DFT results

compound & symmetry & method & remark & highest-frequency Γ mode without LO–TO splitting [cm^-1] \\
\hline
TiS$_2$ & P$\bar{3}$m1 & r²SCAN+rVV10 & without LO-TO splitting & 377 \\
Zn3SiO5 & R3m & SevenNet-l3i5 (machine-learned potential) & without LO-TO splitting & 998 \\